Computed values

According to r²SCAN+rVV10 with HSE06 band edges, substitutional Ni on the Bi site in monoclinic BiSbTe3 (space group P2/m) (chemically ordered alloy, elemental reservoirs (Δμi = 0 for all species)) (remark: an unsure finite-size correction; not checked against measurements) has a formation energy with Fermi level in mid gap of 0.86 eV and a most stable charge with Fermi level in mid gap of -1 e.

According to r2SCAN, a Zn atom (bonded to 5 O; to 4 O without the defect; 2.38 Å from the defect) at interstitial H (charge -1; as a hydroxyl; nearest metals Zn at 2.2 Å, Zn at 2.4 Å, Zn at 2.4 Å, Zn at 2.4 Å and Zn at 2.7 Å) in Ga-Zn-O in the amorphous phase (Ga:Zn at. ratio 1:2) (remark: not checked against measurements; a learned potential made the glass; metals trap two of the electrons, and in HSE06 such forms are almost never as stable as charge +1; includes a lasting rearrangement of the glass; without the cell's charged background, about 0.2 eV higher per unit of positive charge; with the core hole its sign may differ) has an initial-state Zn 1s binding-energy shift (relative to its element's mean in the defect-free film) of -0.14 eV and an initial-state Zn 1s binding-energy shift (relative to the same atom without the defect) of -0.10 eV.

According to harmonic transition-state theory on rev-vdW-DF2, the dissociation of adsorbed HCOOH to adsorbed CHOH and O on Ru(10-15) with 1.8 preadsorbed acetylacetonate ligands per nm² (1.69 nm² cell, acac: acetylacetonate) (remark: this method missed its lab check on clean surfaces' barriers; the barrier may be far too high, as the path may not begin at the reactant's lowest pose; the barrier may be too low, as DFT didn't follow the whole path) has a log10 of the forward rate constant in s⁻¹ (200 °C) of 4.3, a log10 of the forward rate constant in s⁻¹ (300 °C) of 5.7, a log10 of the forward rate constant in s⁻¹ (400 °C) of 6.8 and a log10 of the backward rate constant in s⁻¹ (300 °C, per site at unit coverages) of -0.7.

At the LAK on r²SCAN geometries level, an O atom (bonded to 2 Ga and 1 Zn; 2.69 Å from the defect) at interstitial H (charge +1; as a hydroxyl; nearest metals Zn at 2.5 Å, In at 2.7 Å, In at 2.8 Å, In at 2.8 Å and In at 3.4 Å) in a-In–Ga–Zn–O with cation ratio In:Ga:Zn = 10:1:1 (remark: such values missed their lab check; a learned potential made the glass) shows a quadrupole coupling C_Q of ¹⁷O of 3.38 MHz.